Simulation summary

rev-vdW-DF2 run on Sc substituting for one Si atom at a depth of 4.4 Å in Si-terminated C54 TiSi2(111), axis convention a < b < c (remark: the clean surface is partly reconstructed) finished: height of Sc above the clean surface's top atoms = -4.28 Å, displacement of Sc from the lattice site = 0.12 Å, distance from Sc to the nearest Si = 2.61 Å, distance from Sc to the nearest Ti = 2.71 Å, Bader charge of Sc = 1.17 e, largest displacement of a host atom = 0.23 Å
rev-vdW-DF2 run on antisite scandium on the aluminum sublattice of Al3Sc at 4.9 Å depth from the Al/Sc-terminated (111) surface finished: height of Sc above the clean surface's top atoms = -4.85 Å, displacement of Sc from the lattice site = 0.07 Å, distance from Sc to the nearest Al = 2.91 Å, distance from Sc to the nearest Sc = 2.97 Å, Bader charge of Sc = 1.04 e, largest displacement of a host atom = 0.19 Å